DFT results

Calculations on BaBeP2O7 (C2) with DD-RSH-CAM with spin-orbit coupling yield a computed E_g of 10.14 eV.